Computed values

The (101) facet of LiGeBO₄ (I-4) was studied in r²SCAN (remark: may be polar), where its surface energy γ equals 1.24 J/m².

The (100) surface of HfZrFe4 (F-43m) was studied in r²SCAN, where its surface energy γ equals 2.62 J/m².

Within r²SCAN, the (100) surface of LiIn5O8 (F-43m) is found to have a surface energy γ of 0.86 J/m².

The (10-12) facet of Sn₂CuCoSc₂ (P3m1) was studied in r2SCAN+rVV10, where its surface energy γ equals 1.39 J/m².

The (11-1) surface of Cu2Al2Te3Se (C2) was studied in r²SCAN, where its surface energy γ equals 0.40 J/m².

The (221) surface of Nb4NiGe (P4/mcc) (no spin) was studied in r²SCAN, where its surface energy γ equals 2.48 J/m².

The (11-20) facet of ZnHgSeS (R3m) was studied in r2SCAN+rVV10, where its surface energy γ equals 0.44 J/m².

The (111) surface of LuCu4Al8 (I4/mmm) was studied in r²SCAN, where its surface energy γ equals 1.29 J/m².

Within r2SCAN+rVV10, the (001) facet of NbLaSi (P4/nmm) is found to have a surface energy γ of 0.61 J/m².

The (3-1-21) facet of BiAg₆F₁₂ (R-3) was studied in r²SCAN, where its surface energy γ equals 0.26 J/m².

The (40-1) facet of TiGeTe₆ (C2/m) was studied in r2SCAN+rVV10, where its surface energy γ equals 0.18 J/m².

Within r²SCAN, the (010) surface of Sc3TaN4 (Cmmm) is found to have a surface energy γ of 1.54 J/m².

The (111) facet of SnZnCu₂Te₂Se₂ (P1) was studied in r²SCAN (remark: may be polar), where its surface energy γ equals 0.43 J/m².

Within r²SCAN, the (11-22) facet of Th₅CSb₃ (P6₃/mcm) is found to have a surface energy γ of 1.09 J/m².

The (210) facet of CsCl-type HgLi (Pm-3m) was studied in r²SCAN, where its surface energy γ equals 0.64 J/m².

Within r2SCAN+rVV10, the (001) facet of SnPd₂Ba₂ (Immm) is found to have a surface energy γ of 0.69 J/m².